sodium-doped SnSe with a dopant concentration of 10^18.1 cm⁻³, grown at 200 °C and anion share 1 by HSE (33% exact exchange) defect energies in mass action (remark: in holes, at the solubility limit) → log10 of the doping limit in cm⁻³ 18.07
30%-Al AlGaN with Si doping of 10^19.5/cm³ at a growth temperature of 900 °C and a relative chemical potential Δμ(N) of −1 eV by r2SCAN (Freysoldt) (remark: the most electrons that any dose of the donor gives) → log10 of the doping limit in cm⁻³ 19.86